{"formula": "Zn2TeSe", "sg": "#115", "case": "substitutional As on the Se site (As_Se), 1 out of 8", "xc": "LDA", "remark": "doubtful: it includes the strain energy of another functional's geometry", "substitution energy E_sub [eV]": 1.63}
{"formula": "In2Ga2P3As", "sg": "#160", "case": "substitutional Se on the P site (Se_P) (next to 3 Ga and 1 In), 1 out of 12", "xc": "PBEsol", "remark": "doubtful", "substitution energy E_sub [eV]": 0.08}
{"formula": "Mo4SSe7", "sg": "#156", "case": "substitutional Cl on the Se site (Cl_Se) (site 7 of 7), 1 out of 21", "xc": "PBE+D3(BJ)", "substitution energy E_sub [eV]": 0.65}
{"formula": "MgZn3O4", "sg": "#121", "case": "substitutional Ni on the Zn site (Ni_Zn) (site 1 of 2), 1 out of 12", "xc": "vdW-DF", "remark": "doubtful: it includes the strain energy of another functional's geometry", "substitution energy E_sub [eV]": 2.46}
{"formula": "CuSe2", "sg": "#205", "case": "substitutional Co on the Cu site (Co_Cu), 1 out of 8", "xc": "r2SCAN", "remark": "doubtful: it includes the strain energy of another functional's geometry", "substitution energy E_sub [eV]": -0.57}
{"formula": "Ga2Al5As5Sb2", "sg": "#8", "case": "substitutional Zn on the Al site (Zn_Al) (site 1 of 5), 1 out of 15", "xc": "PBEsol", "remark": "doubtful", "substitution energy E_sub [eV]": 0.46}
{"formula": "LaNiSi", "sg": "#109", "case": "substitutional Zn on the Ni site (Zn_Ni), (001) biaxial strain ε∥ = -1.5% (ordered-cell indexing), 1 of 10 sublattice sites", "xc": "LDA", "remark": "doubtful: it includes the strain energy of another functional's geometry", "substitution energy E_sub [eV]": 0.19}
{"formula": "GaAlP2", "sg": "R3m", "case": "In substituting for Al, 1 in 7", "xc": "PET-OMat-S (machine-learned potential)", "substitution energy E_sub [eV]": 0.55}
{"formula": "cubic SrTiO3", "case": "substitutional Fe on the Ti site (Fe_Ti), 1 out of 8", "xc": "PBE", "remark": "doubtful: it includes the strain energy of another functional's geometry", "substitution energy E_sub [eV]": 6.12}
{"formula": "Al4Se3S", "sg": "#156", "case": "substitutional Sn on the Al site (Sn_Al) (site 3 of 4), 1 out of 16", "xc": "PET-OMat-S+D3(BJ) (machine-learned potential)", "substitution energy E_sub [eV]": 0.99}
{"formula": "LaYGeO5", "sg": "#7", "case": "substitutional F on the O site (F_O) (site 4 of 10), 1 out of 20", "xc": "SevenNet-0 (machine-learned potential)", "substitution energy E_sub [eV]": 0.17}
{"formula": "HfSnSe4", "sg": "#164", "case": "substitutional Te on the Se site (Te_Se) (next to 3 Hf), 1 out of 16", "xc": "WC", "remark": "doubtful: it includes the strain energy of another functional's geometry", "substitution energy E_sub [eV]": 0.83}
{"formula": "GeSi9", "sg": "#160", "case": "substitutional As on the Si site (As_Si) (site 5 of 9), 1 out of 36", "xc": "r2SCAN", "substitution energy E_sub [eV]": 0.43}
{"formula": "Ca3PCl3", "sg": "#221", "case": "substitutional C on the P site (C_P), 1 out of 4", "xc": "PBE", "substitution energy E_sub [eV]": 4.79}
{"formula": "HfW2TiSi4", "sg": "#6", "case": "substitutional As on the Si site (As_Si) (site 1 of 8), 1 out of 16", "xc": "SevenNet-0 (machine-learned potential)", "substitution energy E_sub [eV]": 0.22}
{"formula": "Ba2SrZr2SnO9", "sg": "#65", "case": "substitutional N on the O site (N_O) (site 2 of 4), 1 out of 18", "xc": "SevenNet-0 (machine-learned potential)", "substitution energy E_sub [eV]": 4.96}